Calculated properties

adsorbate-free α-Al₂O₃(0001), band of the umbrella of CH3 bonded to N (2 modes per cell) at the reacting site after the step SiMe3(NMe2) → SiMe3* + NMe2*, 1.4 nm² cell
functional: PBEsol
remark: such values missed their lab check in r2SCAN+rVV10; the product may have lower forms
harmonic wavenumber (intensity-weighted mean): 1371 cm-1